Simulation summary

* one Ti atom on free-standing monolayer 1H-WSe2 with a vacancy of one W and all its six Se neighbours: rev-vdW-DF2 on r²SCAN+rVV10 geometries (remark: the same calculation in r2SCAN+rVV10 missed its lab check; may not be converged; includes a lasting relaxation of the sheet; the empty opening is metastable) saddle-point energy for passing through, measured from the free-atom limit -7.05 eV, ΔE_TS for passing through the sheet (ref. adatom on pristine sheet) -5.30 eV
* Si0.5Ge0.5(100)-(2×1), with one H on each dimer atom, etch step (*Ge)2Ge(OH)2 + H2O(g) + H2O(g) → (*Ge)Ge(OH)3 + *GeH + H2O(g) (H2O breaking the Ge-Ge back bond, with a second H2O as the proton's relay; once the site has reacted with 1 H2O), 1.22 nm² cell: ωB97M-V//r²SCAN+rVV10 (remark: not checked against measurements; one random arrangement of the alloy) total binding energy of the two co-adsorbed molecules before reaction (negative if bound) -1.03 eV, energy change of reaction, separated reactants to products after desorption 0.27 eV, reaction energy from the separated reactants to the separated products, at the best site found 0.12 eV, energy change from the separated reactants to the products as adsorbed, desorption not included -0.24 eV, energy change on desorption of the gaseous product 0.51 eV
* wurtzite-structure Al0.75Sc0.25N with 8.33% of its cation sites occupied by La, (0001) film, 0% epitaxial strain, one Al32Sc12La4N48 SQS supercell: DFT (PBEsol) (remark: not checked against measurements) a-axis lattice parameter 3.297 Å, unit-cell dimension along the c axis 5.075 Å
* KNbO3 in its perovskite form, R3m phase, (001) film, biaxial strain of 0%, a ≤ b in pseudocubic notation: DFT-LDA (remark: not checked against measurements) cell length a 3.964 Å, b lattice parameter 3.964 Å, length of lattice vector c 3.964 Å, V_f.u. 62.29 Å3, average bond angle at the anions bridging octahedra 173.4 deg, maximum angular distortion of the unit cell from 90° 0.1 deg
* diamond cubic silicon, complex of a substitutional Al dopant and an interstitial O atom, charge 0, spin 1/2, about Cs symmetry, nucleus: Si with 3 Si at 2.31 to 2.34 Å and 1 Al at 2.55 Å, with the most spin: hybrid DFT (HSE06) (remark: this charge is never the stable one; probably depends on the cell's size; sensitive to the k-mesh; the isotropic part lacks core polarization) smallest-magnitude principal value of the ²⁹Si hyperfine tensor -4.17 MHz, intermediate-magnitude principal value of the ²⁹Si hyperfine tensor -5.36 MHz, silicon-29 hyperfine interaction along the principal axis of strongest coupling -122 MHz
* adsorbed CH3C on the N/Ti-terminated (100) surface of TiN, slab cell with a surface area of 1.07 nm²: r²SCAN+rVV10//rev-vdW-DF2 (remark: not checked against measurements) ΔE_f per adsorbate at 0.9 nm^-2 vs. CH4(g) and H2(g), mean 3.13 eV, ΔE_f per adsorbate at 1.9 nm^-2 vs. CH4(g) and H2(g), mean 3.13 eV, ΔE_f per adsorbate at 3.7 nm^-2 vs. CH4(g) and H2(g), mean 3.12 eV, ΔE_f per adsorbate at 4.7 nm^-2 vs. CH4(g) and H2(g), mean 3.15 eV, ΔE_f per adsorbate at 5.6 nm^-2 vs. CH4(g) and H2(g), mean 3.16 eV, ΔE_f per adsorbate at 6.5 nm^-2 vs. CH4(g) and H2(g), mean 3.19 eV
* bcc W(100) with 8.1 F atoms per nm², deposited at random and annealed, mean of 2 samples, 161 Å² surface cell: DFT (r2SCAN) (remark: the bare face reconstructs in this cell) mean W–F bond distance across the interface between added atoms and substrate 2.01 Å
* wurtzite ZnS with Cd on 25% of the cation sites, stress-free, one quasi-random Zn36Cd12S48 cell, single domain: DFT-LDA (remark: not checked against measurements) C11 123 GPa, C12 63 GPa, C13 52 GPa, C33 144 GPa, C44 26 GPa
* copper (Fm-3m, No. 225), Si-N pair (Si on Cu's site and interstitial N), supercell of 108 sites, d_pair = 1.73 Å, no host neighbors in common, CN(N–Cu) = 5: DFT (r2SCAN) relaxation volume difference ΔΩ_rel (pair minus sum of isolated defects) -0.3 Å3, maximum displacement d_max of the host atoms 0.13 Å, Bader charge on Si 0.98 e, minimum Si-Cu distance 2.34 Å, off-centre shift of silicon relative to its lattice site 0.36 Å, Bader charge on N -1.63 e
* Ru(0001) (clean surface), C atom (bonded to O and Ru, and to 3 Ru of the surface; one of 2 alike) of intact adsorbed RuCpEt(CO)2, at a coverage of 0.99/nm²: RPBE ΔSCF on r²SCAN+rVV10 geometries (remark: not checked against measurements; at best metastable, as a reacted form is lower) core-level C 1s binding-energy shift (relative to C bonded to O and Ru in gaseous RuCpEt(CO)2, after adding the adsorbate-free surface's work function) -2.19 eV
* SiMe3(NMe2) adsorbed on fluorinated rutile TiO2(110), with 5.2 terminal F and 5.2 bridging F per nm², coverage 0.87 per nm², intact: r²SCAN+rVV10 (remark: the gap nearly closes, so it's sensitive to the cell and method; the surface is metastable, as it has a lower form) closest nonbonded contact between adsorbate H and surface Ti 3.27 Å, maximum adsorption-induced Si–N bond length change 0.055 Å, maximum adsorption-induced Si–C bond length change -0.017 Å, maximum adsorption-induced C–H bond length change -0.011 Å
* SiCl4 on hydroxyl-covered α-Al2O3 (1-102) with μ1-OH and bridging OH densities of 4.1 and 4.1 nm⁻², respectively, undissociated, 0.82 molecules/nm²: rev-vdW-DF2//r²SCAN+rVV10 (remark: not checked against measurements; at best metastable, as a reacted form is lower in r2SCAN+rVV10) adsorbate binding energy E_b (more negative = stronger binding) -0.98 eV
* a-In–Ga–Zn–O with cation ratio In:Ga:Zn = 1:4:1, O atom (bonded to 2 In, 1 Ga and 1 Zn; 3.46 Å from the defect) at an O vacancy (charge +2; the missing O was bonded to 1 In and 2 Ga; nearest metals In at 2.2 Å, Ga at 2.7 Å, Ga at 2.8 Å, In at 3.3 Å and Ga at 3.5 Å): DFT (r2SCAN) (remark: such values missed their lab check; a learned potential made the glass) ¹⁷O quadrupolar coupling constant C_Q -3.84 MHz, electric field gradient asymmetry parameter 0.48
* gadolinium-doped Hf0.5Zr0.5O2, monoclinic P21/c polymorph, 6.25% cation-site substitution, 1.56% of O sites vacant as compensation, -3% biaxial strain relative to the polar phase's (001) plane, lowest-energy orientation for this phase, one Hf15Zr15Gd2O63 SQS cell: HSE06 on r²SCAN+rVV10 geometries (remark: not checked against measurements) total energy relative to the ferroelectric orthorhombic (Pca2_1) film -32.4 meV per formula unit
* gas-phase dissociative ionization e⁻ + FeCp(SiH3)(CO) → FeCp(CO)⁺ + SiH3 + 2 e⁻: r²SCAN-D4//ωB97X-D3(BJ) (remark: not checked against measurements; a ground state's spin is unsure) E_th (thermochemical, 0 K) 9.52 eV
* superlattice of alternating (001) layers of perovskite SrTiO3 and BaZrO3, 1 and 1 cation planes in turn, stress-free, space group Pc, pseudocubic axes a ≤ b: DFT-LDA (remark: not checked against measurements; the cell is polar, so this may be a frozen ferroelectric's response; omits the quantum motion that keeps real SrTiO3 non-polar) P_ionic from formal oxidation states 16.0 μC cm⁻²
* a stack of α-In2Se3 (fourfold side up), α-In2Se3 (fourfold side down) and α-In2Se3 (fourfold side down) (bottom to top) in AcBbA CbBaC AbBcA stacking, sites lettered from the bottom, anions in capitals: optB86b-vdW (remark: not checked against measurements; rough, as the gap is nearly or fully closed) atom-averaged electrostatic potential of layer 2 minus that of layer 1 (counting from the bottom) 158.1 mV, atom-averaged electrostatic potential of layer 3 minus that of layer 2 (counting from the bottom) -816.8 mV
* bare GaN(11-20) surface, reaction GaCl3(g) → GaCl2* + Cl* (dissociative adsorption; GaCl2 goes to the Ga atom and Cl to the N atom) at two bonded surface atoms (bare Ga and bare N), in-plane supercell area 1.14 nm²: r²SCAN+rVV10 ΔZPE_ads before reaction 0.04 eV
* wurtzite Al0.67Sc0.33N doped with Zn on 18.8% of cation sites and charge-compensated by vacancies on 6.25% of the N sites, zero stress, one Al23Sc16Zn9N45 special quasirandom structure (SQS): DFT-LDA (remark: not checked against measurements) a-axis lattice parameter 3.316 Å, unit-cell dimension along the c axis 4.879 Å
* intermediate formed when Ti(CH3)Cl3 undergoes gas-phase ligand exchange with Al(CH3)3 to yield Ti(CH3)2Cl2 and Al(CH3)2Cl, 2S+1 = 1, both reactant-side and product-side bonds present: ωB97X-D3(BJ) d(Al–Cl) for the bond formed by the reaction 2.22 Å, Mayer bond order (MBO) of the Al–Cl bond created during the reaction 0.73
* rock salt AlN with Mg on 25% of the cation sites and Zr on 25% of the cation sites, stress-free, one quasi-random Al24Mg12Zr12N48 cell: r²SCAN+rVV10 (remark: the same calculation in HSE06 missed its lab check) calculated band gap (counting any defect levels) 1.71 eV
* β-silicon nitride (P6_3/m, No. 176), Cr substituting for Si, net spin moment: 2 μB for charge 0, 3 μB for charge -1: DD-r²SCAN (remark: from an extrapolated curve; such barriers missed their lab check, and real ones can be far lower) classical hole capture barrier at charge -1 from the configuration coordinate diagram 1.08 eV
* reaction 15/4 [AlH(CH3)2]2(g) + TiI4(g) → Al3Ti(s) + 4 Al(CH3)2I(g) + 1/2 AlH2(CH3)(g) + 13/2 CH4(g): r²SCAN+rVV10//rev-vdW-DF2 (remark: this method missed its lab check, putting depositions too far uphill) ΔE_elec of reaction -2.92 eV, reaction Gibbs energy at 200 °C with all gaseous species at partial pressures of 1 bar -6.37 eV, reaction Gibbs energy at 300 °C with all gaseous species at partial pressures of 1 bar -7.13 eV, reaction Gibbs energy at 400 °C with all gaseous species at partial pressures of 1 bar -7.88 eV
* polar tetragonal (P4mm) PbTiO3(001) slab between the (001) faces of two short-circuited platinum electrodes, 13 cation planes thick, ending in PbO, fcc Pt strained to fit the film, abrupt single-domain model: PBEsol on r²SCAN+rVV10 geometries (remark: the same calculation in r2SCAN+rVV10 missed its lab check; includes any change in the interface's bonding) Δφ_Bn on switching P from pointing toward the electrode to pointing away from it 0.32 eV
* gaseous RuOI, name: iodooxoruthenium: CCSD(T)//ωB97X-D3(BJ) (remark: not checked against measurements; a ground state's spin is unsure) adiabatic ionization energy 8.76 eV, EA_ad 2.59 eV
* gas-phase dissociative ionization e⁻ + MeSO3H → SO2(OH)⁺ + CH3 + 2 e⁻, parent molecule: methanesulfonic acid: PBE0-D3(BJ)//ωB97X-D3(BJ) (remark: not checked against measurements) E_th (thermochemical, 0 K) 12.84 eV
* isolated Ta atom on substrate-free 1H-WSe2 single layer with a same-side Se vacancy pair on nearest-neighbour sites of the upper face: r²SCAN+rVV10 (remark: this method missed its lab check) E_bind at the most favourable binding site, free-atom reference, positive when bound 6.95 eV, saddle-point energy for passing through, measured from the free-atom limit -2.19 eV, energy relative to bulk Ta at its deepest site 1.35 eV, E_TS for penetration vs. bulk Ta 6.12 eV, ΔE_min (ref. adatom on pristine sheet) -4.96 eV, ΔE_TS for passing through the sheet (ref. adatom on pristine sheet) -0.20 eV
* gaseous Al(SH), name: (sulfanyl)aluminium: r²SCAN-D4//ωB97X-D3(BJ) (remark: not checked against measurements; more diffuse functions might bind the anion more) EA_ad 0.50 eV, vertical detachment energy (VDE) of the anion 0.55 eV
* La/Nb co-substituted Pca2₁ ZrO2 (La on 6.25% of cation sites, Nb on 6.25% of cation sites), (001) film, +2% epitaxial strain, one Zr28La2Nb2O64 SQS supercell: DFT (PBEsol) (remark: not checked against measurements) a-axis lattice parameter 5.383 Å, unit-cell parameter b 5.188 Å, unit-cell dimension along the c axis 5.045 Å
* a-InGaZnO4 at a low density of 5.24 g/cm³, In atom (bonded to 5 O and 1 H; to 6 O without the defect; 2.19 Å from the defect) at an O vacancy holding one H (charge +1; as H on metal; the missing O was bonded to 2 In and 2 Zn; nearest metals In at 2.0 Å, Zn at 2.2 Å, In at 2.2 Å, Zn at 2.3 Å and Ga at 3.4 Å): DFT (r2SCAN) (remark: such values missed their lab check, which had only other elements; a learned potential made the glass; the sign means little, as η is near 1) indium-115 quadrupolar coupling C_Q 248 MHz, electric field gradient asymmetry parameter 0.91
* clean NiSi(010) (Pnma setting, b the shortest axis), Cl atom (bonded to Si of the surface) of reacted SiCl4 (split into Cl3Si (on Ni and Si) and Cl (on Si)), at a coverage of 0.89/nm²: PBEsol ΔSCF on r²SCAN+rVV10 geometries (remark: its lab check passed, but had no case like this; the thin slab distorts; the surface is metastable, as it has a lower form; other products may be lower) Cl 2p3/2 core-level binding energy (CLBE, Fermi-level reference, aligned to one measured peak) 198.61 eV
* 4H-SiC (P63mc), interstitial Ni, net spin 1 μB at charge +1 and 0 μB at charge 0: DD-r²SCAN (remark: such values missed their lab check) E_em for electron capture at q = +1 (vertical, if radiative) 2.23 eV, vertical absorption energy for exciting an electron from the defect at charge 0 to the conduction band 3.06 eV, E_em for hole capture at q = 0 (vertical, if radiative) 0.44 eV, vertical absorption energy for exciting a valence band electron to the defect at charge +1 1.27 eV